Calculated properties

Crystal	Symmetry	System	Method	Remark	Result
the gas-phase reaction GaMe3(NMe3) → GaMe3 + NMe3	-	-	a collision-limit estimate on ωB97M(2)//PBE0-D3(BJ)	not checked against measurements	log10 of an upper bound on the high-pressure rate constant in s⁻¹ at 200 °C 8.9; log10 of an upper bound on the high-pressure rate constant in s⁻¹ at 300 °C 10.5; log10 of an upper bound on the high-pressure rate constant in s⁻¹ at 400 °C 11.6
clean NiSi(010) surface (indexed in Pnma with b as the shortest axis)	-	Cl atom (bonded to Zr, and to 2 Ni of the surface) of intact adsorbed ZrCl4, adsorbed at a surface density of 0.89 × 10¹⁴ per cm²	PBEsol ΔSCF on r2SCAN+rVV10 geometries	not checked against measurements; the thin slab distorts; the surface is metastable, as it has a lower form; a bond of the surface opens	Cl 2p3/2 binding energy plus the adsorbate-free surface's work function minus the 2p3/2 binding energy of Cl bonded to Zr in gaseous ZrCl₄ -1.99 eV
one Rh atom on a free-standing 1H-TaS₂ sheet with an isolated Ta vacancy	-	-	RPBE on rev-vdW-DF2 geometries	not checked against measurements; leaving the opening costs more	penetration barrier through the sheet from the most stable site 3.77 eV
Al(Me-amd)(CH3) adsorbed on Co(0001)	-	Me-amd: N,N'-dimethylacetamidinate	rev-vdW-DF2	-	net adsorbate charge (Bader partitioning of the electron density) 0.62 e; work function shift on adsorption at 1 adsorbate per 0.85 nm² -1.53 eV; highest unscaled harmonic adsorbate frequency ω_max 3042 cm⁻¹
CH₃CH₂CH₂CH₃* → CH₃CH₂CH₂CH₂* + H* on W(110)	-	-	optB88-vdW//rev-vdW-DF2	the same calculation in rev-vdW-DF2 missed its lab check	activation barrier relative to the adsorbed reactant 0.76 eV; TS energy vs. gas-phase reactant 0.21 eV
BaCdGe	P63/mmc	r2SCAN structure	HSE	its Fermi surface is small, so slight doping could change this greatly	mean Fermi velocity vF 3.95 ×10⁵ m/s
scission of the Si-N bond of Si(NHSiH₃)F₂-NHSiH₃ (a Si3N4 model cluster) by OH⁻ in aqueous solution	-	3 added explicit waters, c(etchant) = 1 mol/L, along the associative path	ωB97M-V/SMD//B3LYP-D4	this method missed its lab check	electronic complexation energy (reactant complex minus separated reactants) -43.9 kJ mol⁻¹; electronic energy of TS1 (Si–O bond formation and H transfer) relative to the separated reactants -24.3 kJ mol⁻¹; electronic energy change from the separated reactants to the first intermediate (adduct) -134.7 kJ mol⁻¹; ΔE(TS2, H transfer) relative to separated reactants -67.7 kJ mol⁻¹; electronic energy change on forming the second intermediate (an adduct) from the isolated reactants -75.7 kJ mol⁻¹; third-transition-state electronic energy ΔE measured from the isolated reactants (Si–N bond scission accompanied by H transfer) -68.5 kJ mol⁻¹
Si(100)-2×1 surface saturated with H–Si–Si–OH dimers, all oriented the same way within a row	-	surface Si atom (bonded to H and 2 Si, and to F of the adsorbate; 1.5 Å below the adsorbate-free surface's top heavy atom) beside reacted SF6 (split into F4S (with no bond to the surface) and 2 × F (on Si)), adsorbed at a surface density of 0.85 × 10¹⁴ per cm²	PBEsol ΔSCF on r2SCAN+rVV10 geometries	its lab check passed, but had no case like this; other products may be lower	EB(Si 2p3/2) (adsorbate-free surface E_vac = 0, calibrated to one experimental line) 104.93 eV; ΔEB(Si 2p3/2) relative to the substrate line 1.22 eV
gaseous InMe(vinyl)⁻	-	anion of: methyl(vinyl)indium	ωB97M-V//ωB97X-D3(BJ)	-	spin degeneracy of the electronic ground state 1
the reaction Ir(CH2CCH2)* → Ir* + CH2CCH2* on Si-terminated IrSi(011) (axes b < a < c)	-	-	harmonic transition-state theory on r2SCAN+rVV10//rev-vdW-DF2	the same calculation in rev-vdW-DF2 missed its lab check on barriers; DFT didn't follow the whole path	log10(kf/s⁻¹) at 200 °C 1.7; log10(kf/s⁻¹) at 300 °C 3.7; log10(kf/s⁻¹) at 400 °C 5.0; log10 of the site-normalized backward rate constant in s⁻¹ at unit coverages, 300 °C 8.3
Re	P63/mmc	coherent twin boundary on (10-12)	r²SCAN	not checked against measurements	planar fault energy 677 mJ/m²
gaseous Rh(hfac)(chd)	-	chd: 1,3-cyclohexadiene, hfac: hexafluoroacetylacetonato	ωB97M-V//PBE0-D3(BJ)	-	ground-spin-state multiplicity 1
gas-phase reaction GaMe2Cl + HF → GaMe2F + HCl	-	-	transition-state theory on PBE0-D3(BJ)	not checked against measurements; the saddle lies below the separated products; the reactants first form a complex; the barrier from the reactants' complex may be much higher	log10(k′/s⁻¹), with k′ the pseudo-first-order rate constant at 100 Pa co-reactant and 200 °C 3.2; log10(k′/s⁻¹), with k′ the pseudo-first-order rate constant at 100 Pa co-reactant and 300 °C 3.1; log10(k′/s⁻¹), with k′ the pseudo-first-order rate constant at 100 Pa co-reactant and 400 °C 3.1
nitrided SiO₂ film on the polar 4H-SiC surfaces	-	C atom (bonded to 3 Si at 1.81 to 1.85 Å; 1.6 Å from the defect's centre; 0.9 Å into the 4H-SiC from the interface at the C face (000-1) of 4H-SiC) at interstitial H (charge -1; 0.7 Å into the amorphous SiO2 from the interface at the C face (000-1) of 4H-SiC) in a stack	r2SCAN ΔSCF on HSE06 geometries	atoms' shifts narrowly missed their lab check; one small model of the interface; the H stays a proton, with its electrons on the stack's own atoms	XPS binding-energy shift of C 1s from the same atom's defect-free value -3.78 eV
baddeleyite-type HfO₂	-	Sn-H pair (Sn_Hf–Hᵢ), q = -1, point group C1	RPBE at r2SCAN's lattice	-	⟨d(H–Hf)⟩ over 2 Hf neighbors of the defect H 2.027 Å
L12 ScGa₃	Pm3̄m, cubic	(001) single crystal, transport along [100], fully diffuse surface scattering (p = 0)	r2SCAN + a Boltzmann size-effect model	not checked against measurements; its bulk resistivity comes from a calculation that missed its lab check	square-wire resistivity at 295 K and 5 nm linewidth 32.7 μΩ·cm; square-wire resistivity at 295 K and 10 nm linewidth 22.5 μΩ·cm; square-wire resistivity at 295 K and 20 nm linewidth 17.3 μΩ·cm